PBE0 predicts that orthorhombic BiF6NS2 (Cmmm) has a calculated band gap of 3.73 eV.